Calculated properties

Within r2SCAN+rVV10, the reaction O-H* + MoCl5 → O-MoCl4* + HCl at a full inhibitor layer of (3-aminopropyl)triethoxysilane (bound by APTES + H* → SiC7H18NO2* + C2H6O; 1.4 per nm²), less one molecule per cell, on amorphous SiO2 with 4.1 OH/nm² (1.45 nm² cell) (remark: not checked against measurements; one patch of a glass that a learned potential made; the separated products may be too high; the slab has a lower form) is found to have an energy of the separated products relative to the separated reactants of -0.43 eV. Within transition-state theory on optB88-vdW//r2SCAN+rVV10, the reaction [C4H7O]* + HfCl4 → Cl* + [C4H7O]HfCl3* at a full inhibitor layer of butanal (bound by butanal → C4H7O* + ½ H2; 5.6 per nm²) on clean TiN(100) surface (1.78 nm² cell, gas at 10 Pa) (remark: not checked against measurements; from a constrained structure, not a true saddle; with estimated vibrations) is found to have a log10[k(250 °C)/s⁻¹] for the adsorbed precursor state reacting of -0.9. one Mg atom on a free-standing 1H-MoSe2 monolayer with an Se tetravacancy, two adjacent sites vacant in both the top and bottom faces was studied in HSE06+rVV10 on r2SCAN+rVV10 geometries (remark: the same calculation in r2SCAN+rVV10 missed its lab check), where its depth of the deepest binding site below the free-atom energy (positive if bound) equals 2.44 eV, its ETS (through-sheet penetration, free atom = 0) equals -2.12 eV, its energy of the most strongly bound site measured from the adatom state on the pristine sheet equals -2.05 eV and its energy difference between the penetration transition state and an adatom on the pristine sheet, positive if the transition state is higher equals -1.73 eV. A Si dopant on a Zr site (SiZr) in monoclinic ZrO2 in P2_1/c, No. 14 (net spin 0 μB at charge 0 and 1 μB at charge -1, in a metastable form at charge -1) was studied in HISS (remark: from an extrapolated curve; such values missed their lab check), where its Franck–Condon shift dFC in charge state -1, from the geometry of charge state 0 equals 0.81 eV and its Huang–Rhys factor S for relaxation in charge state -1 from the geometry of charge state 0 equals 17. Within RPBE//rev-vdW-DF2, CHOH adsorbed on Mo(110) already carrying 10.7 F adatoms per square nanometre (1.12 nm² cell) (remark: the same calculation in rev-vdW-DF2 missed its lab check on clean surfaces; the layer rearranges into a higher form than its reference, and a lower one may exist; the layer has a lower arrangement that the search missed) is found to have a reaction energy to form it from the gases CH4, H2O and H2 of 1.89 eV. Within harmonic transition-state theory on optB88-vdW//rev-vdW-DF2, dissociation of adsorbed CH3N into adsorbed CH2N and an adsorbed H atom on Si-terminated MnP-type RhSi(011) (axes b < a < c) (remark: the same calculation in rev-vdW-DF2 missed its lab check on barriers) is found to have a log10 k_fwd (s⁻¹) at 200 °C of 9.0, a log10 k_fwd (s⁻¹) at 300 °C of 9.6, a log10 k_fwd (s⁻¹) at 400 °C of 10.1 and a log10 of the reverse rate constant in s⁻¹ at 300 °C, per site at unit coverages of 6.3. Within HSE06, polar orthorhombic (Pca21) Hf0.75Zr0.25O2 with Ba on 3.12% of the cation sites and compensating vacancies on 1.56% of the O sites (stress-free, one quasi-random Hf23Zr8BaO63 cell, single domain, axis 1 the long one and 3 along the polarization as counted from fluorite) (remark: not checked against measurements) is found to have a stiffness matrix element C44 of 93 GPa, a stiffness matrix element C55 of 82 GPa and a stiffness matrix element C66 of 118 GPa. Within r2SCAN+rVV10, anatase TiO2 with 4 Te for Ti in 8 formula units (one quasi-random cell, stress-free, space group P1) (remark: not checked against measurements; the anatase cell is partly reconstructed; functionals give different forms of the anatase cell) is found to have a mean tellurium–ligand distance of 1.930 Å, a minimum Te bond distance d_min of 1.859 Å, an effective number of nearest neighbors around Te of 3.3, a greatest distance of any Te atom from its ideal site of 1.11 Å, a mean titanium–ligand distance of 1.916 Å and a minimum Ti bond distance d_min of 1.765 Å. an O dangling bond (backed by one Si) near the interface of amorphous SiO2 on monolayer MoS2 (0.5 Å into the amorphous SiO2 from interface 1, Fermi level at the VBM of monolayer MoS2, against H2 molecules) was studied in HSE06+D3(BJ) (remark: one site in one model; not checked against measurements), where its defect formation energy with the hydrogen-passivated site as the starting structure, charge -1 equals 3.69 eV. Within r2SCAN, an O atom (bonded to 2 Ga and 1 Zn; 2.76 Å from the defect) at an O vacancy holding one H (charge +1; as H on metal; the missing O was bonded to 1 Ga and 2 Zn; nearest metals Ga at 1.6 Å, Zn at 2.0 Å, Zn at 2.1 Å, Zn at 3.4 Å and Ga at 3.6 Å) in underdense amorphous InGaZnO4 of density 5.24 g/cm³ (remark: not checked against measurements; a learned potential made the glass; without the cell's charged background, about 0.2 eV higher per unit of positive charge; with the core hole its sign may differ) is found to have an initial-state O 1s binding energy relative to the average for oxygen in the defect-free film of -0.29 eV and an initial-state contribution to the O 1s binding energy shift, referenced to the same atom with no defect present of 0.26 eV. Within PBEsol ΔSCF on r2SCAN+rVV10 geometries, a surface Al atom (bonded to 6 Ni and 4 Al, and to C of the adsorbate; level with the adsorbate-free surface's top heavy atom) beside intact adsorbed CH3 on bare NiAl(110) (coverage 1.08 per nm²) (remark: its lab check passed, but had no case like this) is found to have an aluminum 2p3/2 core-electron binding energy shift (ΔCEBE) from the same level in the substrate of 0.21 eV. thermal ALD of RuSi with RuCl4 as the first precursor and SiH4 then H2 as co-reactants on the Ru/Si-terminated (110) face of CsCl-structured RuSi (doses: 10 Pa for 2 s then 100 Pa for 10 s then 100 Pa for 10 s, with 5 s purges) was studied in a mean-field microkinetic model on optB88-vdW//rev-vdW-DF2 (worse than guessing on published processes) (remark: this model missed its lab check; growth from the precursor alone may be false; some by-products' volatility is assumed; self-limited growth, off the film's composition), where its net Ru growth per cycle at 100 °C equals 5.5 atoms/nm², its net Si growth per cycle at 100 °C equals 8.2 atoms/nm², its net Ru growth per cycle at 200 °C equals 7.6 atoms/nm² and its net Si growth per cycle at 200 °C equals 11 atoms/nm². Within HSE06, the β-Ga2O3 (100) twin boundary (remark: not checked against measurements) is found to have a work of separation (W_sep) of 1.08 J/m². monoclinic ZrO2 (P21/c) missing 1.56% of its O atoms, with the resulting vacancies uncompensated (clamped to the polar phase's (001) plane at +2% biaxial strain, in its own lowest orientation, Zr32O63 cell) was studied in r2SCAN+rVV10, where its mean Bader charge on Zr atoms equals 2.64 e and its mean Bader charge on O atoms equals -1.34 e. Within r2SCAN+rVV10, Hf0.5Zr0.5O2:Al,Y (P21/c monoclinic), Al on 6.25% and Y on 6.25% of cation sites, compensating vacancies on 3.12% of O sites (stress-free, one quasi-random Hf14Zr14Al2Y2O62 cell) is found to have a theoretical density of 7.474 g/cm^3 and an effective polar optical phonon frequency of 342 cm⁻¹. Within PBEsol, wurtzite Al0.75Sc0.25N with As on 4.17% of the anion sites (stress-free, one quasi-random Al36Sc12N46As2 cell, single domain) (remark: not checked against measurements) is found to have a stiffness matrix element C11 of 296 GPa, a stiffness matrix element C12 of 140 GPa, a stiffness matrix element C13 of 116 GPa, a stiffness matrix element C33 of 243 GPa and a stiffness matrix element C44 of 89 GPa. Within a mean-field microkinetic model on RPBE//rev-vdW-DF2 (worse than guessing on published processes), thermal ALD of Ir on Ir(111) from IrCl(CO)3, then AlH3(N(CH3)3) (doses: 10 Pa for 2 s then 100 Pa for 10 s, with 5 s purges) (remark: this model missed its lab check; the model has no sink for the precursor's carbon, so any that stays limits growth; unlimited, CVD-like growth from an endless supply of gas, off the film's composition, with solid IrAl favoured; the co-reactant alone keeps depositing its own metal) is found to have a net Ir growth per cycle at 300 °C of 44 atoms/nm². gaseous Al(iPr)Cl2 (name: dichloro(isopropyl)aluminium) was studied in ωB97M-V without VV10//ωB97X-D3(BJ) (remark: not checked against measurements), where its orientationally averaged static electronic polarizability equals 13.3 Å^3. Within PBEsol on HSE06 geometries, interstitial Zr (Zr_i) in Si (charge +2, spin 1, about C3v symmetry, nucleus: Si with 4 Si at 2.35 to 2.36 Å, 5.97 Å from the atom with the most spin, mean of 3 alike) (remark: the isotropic part lacks core polarization) is found to have a ²⁹Si isotropic hyperfine coupling constant of -6.90 MHz and an axial component b of the ²⁹Si hyperfine tensor (A∥ = a + 2b) of -0.36 MHz. The etch step (*N)2(*NH)Si(SH) + H2O(g) → (*N)2(*NH)Si(OH) + H2S(g) (H2O replacing SH) on β-Si3N4(0001) surface with 6.0 NH2 groups and 6.0 NH groups per nm² (1.50 nm² cell) was studied in r2SCAN+rVV10, where its HOMO level of the slab before the etch step (E_vac = 0) equals -4.55 eV, its energy of the lowest unoccupied state of the initial slab, referenced to vacuum equals -0.64 eV and its Δμ⊥ per cell (initial surface → TS, outward positive) equals -0.03 e Å. Ruddlesden-Popper-type Sr3Ti2O7 in which Ti is partly replaced by Al and Nb (1 and 1, respectively, per 2 formula units) (lowest arrangement found, stress-free, space group Amm2) was studied in DD-PBE0 on r2SCAN+rVV10 geometries (remark: not checked against measurements), where its calculated VBM–CBM gap equals 3.7 eV. CH3CH2CH3(ads) on Si-terminated TiSi2(111), C54 phase was studied in r2SCAN+rVV10//rev-vdW-DF2 (remark: the same calculation in rev-vdW-DF2 missed its lab check), where its adsorption energy E_ads (negative = bound) equals -0.29 eV and its ΔEf [CH4(g)/H2(g) reference] equals 1.21 eV. Within B2GP-PLYP-D3(BJ)//ωB97X-D3(BJ), the gas-phase dissociative ionization e⁻ + MgEt2 → MgEt⁺ + C2H5 + 2 e⁻ (remark: not checked against measurements) is found to have a thermodynamic threshold energy at 0 K of 8.66 eV. Within ωB97M-V//r2SCAN+rVV10, the reaction Sn* + 4 F* + 2 Al(CH3)3(g) → Sn vacancy + SnF2(CH3)2(g) + 2 AlF(CH3)2(g) at a top Sn atom (originally bonded to 5 O and 1 F) on fluorinated rutile SnO2(110) (9.3 F/nm²) (1.29 nm² cell) (remark: r2SCAN+rVV10 missed its lab check on which materials etch; sensitive to the slab's thickness) is found to have an energy change of the overall reaction per etched atom of 2.63 eV.